Computed values

TlPS2TeSe (P1)
functional: PET-OMAD-S (machine-learned potential)
modulus of rigidity (Hill average): 13.40 GPa
Young's modulus E in the Hill approximation: 32.61 GPa
Poisson's ratio (Voigt–Reuss–Hill average): 0.217
polycrystalline longitudinal sound velocity: 2.712 km s⁻¹
polycrystalline shear wave velocity: 1.630 km s⁻¹
Debye temperature derived from elastic moduli: 177.2 K

MoPt4 (I4/m)
functional: HSE12
average volume per atom: 14.9 Å^3/atom

ordered Mg0.6Zn0.4O (No. 166), at 2 GPa
functional: WC
average volume per atom: 9.5 Å^3/atom

MgMo2Si2 (P4/mbm)
functional: BLYP
calculated band gap Eg: 0.00 eV